Computed values

r2SCAN+SOC predicts that the (110) facet of ordered PdIn0.75Al0.25 [#123] (film 11.1 angstroms in thickness) has a workfunction of 4.60 eV.
DFT (r2SCAN) predicts that the (11-20) facet of Rh-Pt compound RhPt3 [#166] (film 6.9 angstroms in thickness) has a workfunction of 4.94 eV.
r2SCAN+SOC predicts that the (010) surface of La3Al3Si [Imm2] (11.0 Å film) has a workfunction of 3.39 eV.
DFT (LDA) gives the (001) facet of Ti-Pd compound TiPd4 [#87] (film 5.8 angstroms in thickness) a workfunction of 4.64 eV.
DFT (LDA) gives a film with its surfaces parallel to the (100) planes of molybdenum cobalt boride (Mo2CoB2) (around 11 Å in thickness) a workfunction of 4.75 eV.
r2SCAN+D3(BJ) gives a sheet of Hf2Ta2S3Se5 [Pm] (2 layers) (remark: doubtful) a workfunction of 5.25 eV.
DFT-PBEsol predicts that the (10-10) facet of Nb-Ir compound NbIr3 [#194] (film 9.6 angstroms in thickness) has a workfunction of 4.67 eV.
HSE12s gives the (100) surface of MgTi2Pt2 [P4/mbm] (11.3 Å film) a workfunction of 4.13 eV.
DFT (r2SCAN) gives the (100) facet of Mg-Au-Al compound MgAu8Al2 [#12] (film 13.8 angstroms in thickness) a workfunction of 4.58 eV.
rev-vdW-DF2 gives the (110) facet of Ta-Mo compound TaMo10 [#12] (film 12.4 angstroms in thickness) a workfunction of 3.65 eV.
hybrid DFT (HSE06) gives the (010) facet of Pd-Au-Ag compound Pd5Au4Ag2 [#2] (film 9.6 angstroms in thickness) a workfunction of 5.03 eV.
hybrid DFT (HSE06) gives the (100) facet of Pd-Ag compound PdAg5 [#65] (film 6.1 angstroms in thickness) a workfunction of 4.16 eV.